Computed values

formula; space group; case; functional; remark; result
zinc-blende BP; F-43m; interstitial Si, neutral, 1e20 defects/cm³, 300 K, relaxation-time approximation; HSE06 (partly with r2SCAN force constants) + T-matrix and Boltzmann transport; "the same calculation in r2SCAN missed its lab check; from a small supercell, whose images affect the defect strongly"; "frequency at which the cumulative κL reaches 50% of its total 2.9 THz; phonon mean free path at 50% cumulative thermal conductivity 1100 nm"
gas-phase reaction CF2CCHC(CF2)OH → CF2CCHC(CF2)O + H; -; -; r2SCAN+rVV10//PBE0-D3(BJ); -; reaction enthalpy ΔrH at T = 298 K 320.9 kJ/mol
missing O atom near the interface of noncrystalline Al₂O₃ with the β-Ga₂O₃(2̄01) surface; -; at a depth of 1.9 Å in amorphous Al₂O₃ from interface 2, 3-fold coordinated by Al; TASK; "one site in one model; a metastable level in HSE06; the same calculation in HSE06 missed its lab check"; ε(+1/0) above the β-Ga₂O₃ valence band maximum 3.63 eV
monoclinic ordered Sc₀.₁₂₅Al₀.₈₇₅N; No. 8; Ru interstitial defect (Ruᵢ), ordered alloy; r2SCAN with HSE06 band edges; "a lower state may be missing; less sure for a partly filled d or f shell; an unsure finite-size correction; the host's gap may be too narrow"; "(2+/3+) defect level above the top of the valence band 1.21 eV; (2+/3+) defect level below the bottom of the conduction band 4.14 eV; (+/2+) defect level above the top of the valence band 3.14 eV; (+/2+) defect level below the bottom of the conduction band 2.20 eV"
dissociation of adsorbed CH₃CCHC(CH)O into adsorbed CH₃CCHC(C)O and H on Mo(321); -; -; RPBE//rev-vdW-DF2; -; Ea from the adsorbed reactant 0.36 eV
monoclinic HfO₂; -; C at the O position (C_O), charge +1, spin 1/2, on the O site with 3 Hf at a mean 2.08 Å, about C1 symmetry, nucleus: O with 4 Hf at 2.12 to 2.24 Å, 2.68 Å from the atom with the most spin; PBEsol on HSE06 geometries; -; "isotropic part of the ¹⁷O hyperfine tensor -4.51 MHz; anisotropic ¹⁷O hyperfine coupling constant b (A∥ = a + 2b) -2.11 MHz; e²qQ/h for ¹⁷O -0.78 MHz; integrated spin magnetization in the atom's Voronoi volume 0.015 electrons"
process Ti(NH₃)Br₃(a) → Ti(HBr)(NH₂)Br₂(a) at the N/Ti-terminated TiN(100) surface; -; -; rev-vdW-DF2; this method puts whole depositions too far uphill; energy of reaction with all species adsorbed separately 1.27 eV
cubic BAs; No. 216; P interstitial defect (Pᵢ); HSE06; "a lower state may be missing; not converged with the cell's size; a charge may not be stable; this method missed its lab check"; "(-/0) defect level above the top of the valence band 0.80 eV; (-/0) defect level below the bottom of the conduction band 1.03 eV"
a-SiO₂ (4.1 OH/nm²); -; "reaction O-H* + HfCp2Cl2 → O-Hf(C5H5)2Cl* + HCl (HfCp2Cl2 = dichlorobis(cyclopentadienyl)hafnium) at a full inhibitor layer of bis(dimethylamino)dimethylsilane (bound by SiMe2(NMe2)2 + H* → SiC4H12N* + C2H7N; 2.1 per nm²), lateral cell area: 1.45 nm²"; r2SCAN+rVV10; "not checked against measurements; an unconfirmed saddle; one patch of a glass that a learned potential made; the slab has a lower form"; "transition-state energy relative to the separated reactants 0.83 eV; transition-state energy relative to the adsorbed state 1.69 eV; increase in TS energy caused by the inhibitor, relative to the uninhibited surface, each at its best site 1.27 eV"
(111) surface of silicon with one F atop every top-layer Si atom; -; etch step ClF3(g) → ClF (near the surface, with no covalent bond to it) + 2 F (together on the site's own Si), with the surface's Si-Si (the named bond) parted (the first reaction of ClF3 near the Si-Si back bond of (*Si)3SiF), lateral cell area of 1.15 nm²; transition-state theory on r2SCAN+rVV10; "this method missed its lab check on barriers; a structure isn't fully relaxed; another bond may react more easily"; "log10 of the rate of passing over the activation barrier in s⁻¹ per available site, gas reactant at 1 Torr, 25 °C 2.8; log10 of the rate of passing over the activation barrier in s⁻¹ per available site, gas reactant at 1 Torr, 250 °C 2.5; log10 of the rate of passing over the activation barrier in s⁻¹ per available site, gas reactant at 1 Torr, 600 °C 2.5; log10 of the kinetic constant in s⁻¹ for the adsorbed molecule passing over the barrier at 25 °C 9.9; log10 of the kinetic constant in s⁻¹ for the adsorbed molecule passing over the barrier at 250 °C 11.3; log10 of the kinetic constant in s⁻¹ for the adsorbed molecule passing over the barrier at 600 °C 12.1"
4H-SiC; -; Be–O complex (Be_Si–Oᵢ), 4H polytype, charge -2, Cs symmetry, local vibrational mode: the 5th highest of 5, in a phonon gap; r2SCAN; its lab check passed, but had no case like this; vibrational frequency in the harmonic approximation 671 cm^-1
amorphous InGaZnO_x (In/Ga/Zn molar ratio 5/1/6); -; "O atom (bonded to 2 In and 1 Ga; 3.89 Å from the defect) at an O vacancy holding two H (charge +2; as one H on metal and a hydroxyl; the missing O was bonded to 1 In and 3 Zn; nearest metals Zn at 1.8 Å, In at 2.0 Å, Zn at 2.4 Å, Zn at 2.4 Å and In at 3.6 Å)"; LAK on r2SCAN geometries; "such values missed their lab check; a learned potential made the glass; includes a lasting rearrangement of the glass"; ¹⁷O C_Q 2.19 MHz
N vacancy near the interface of SiO₂ on the polar faces of GaN; -; 1.3 Å into the GaN from interface 1 (Ga-face (0001) GaN against SiO₂), site bonded to 4 Ga; HSE06; "one site in one model; this method missed its lab check"; A_iso(69Ga) of the atom with the highest spin population, q = -2 2331.8 MHz
tetragonal Os₂LuSi₂; No. 139; -; TASK; not checked against measurements; "ρλ along the a axis at constant λ 13.2 ×10⁻¹⁶ Ω m²; resistivity–mean free path product for transport along c, constant-λ approximation 9.96 ×10⁻¹⁶ Ω m²; ρλ averaged over directions at constant λ 11.9 ×10⁻¹⁶ Ω m²"
gas-phase dissociative ionization e⁻ + V(OMe)3 → V(OMe)2 + OCH3⁺ (rearranged) + 2 e⁻; -; -; ωB97M-V//ωB97X-D3(BJ); not checked against measurements; 0 K thermochemical threshold energy 10.50 eV
I atom elimination from RhI₂ upon gas-phase electron capture to leave the RhI⁻ anion; -; -; B2GP-PLYP-D3(BJ)//ωB97X-D3(BJ); "not checked against measurements; a ground state's spin is unsure"; 0 K thermochemical threshold energy 0.17 eV